tetragonal BeZnGa₄SnGeP₈ in #111
functional: DFT-r2SCAN
strain ε of the best symmetry-retaining coincidence lattice with Si(001): 0.0 %
minimum matching area on Si(001) within 2% lattice mismatch: 30 Å²
lattice mismatch strain with Si(001) for the best simple match that retains symmetry: 0.0 %
ε_misfit on Si(001) (best simple lattice match): 0.0 %

tetragonal RbScSiO₄ in #82
functional: DFT-r2SCAN
strain ε of the best symmetry-retaining coincidence lattice with Si(001): 4.4 %
minimum matching area on Si(001) within 2% lattice mismatch: 133 Å²
lattice mismatch strain with Si(001) for the best simple match that retains symmetry: 4.4 %
ε_misfit on Si(001) (best simple lattice match): 4.4 %

tetragonal NaSr₂CuTi₂Ta₂O₁₂ in #86
functional: DFT-r2SCAN
strain ε of the best symmetry-retaining coincidence lattice with Si(001): 0.4 %
minimum matching area on Si(001) within 2% lattice mismatch: 59 Å²
lattice mismatch strain with Si(001) for the best simple match that retains symmetry: 0.4 %
ε_misfit on Si(001) (best simple lattice match): 0.4 %

BeGa5SiBAs8 in P-42m
functional: DFT-r2SCAN
strain ε of the best symmetry-retaining coincidence lattice with Si(001): 0.4 %
minimum matching area on Si(001) within 2% lattice mismatch: 30 Å²
lattice mismatch strain with Si(001) for the best simple match that retains symmetry: 0.4 %
ε_misfit on Si(001) (best simple lattice match): 0.4 %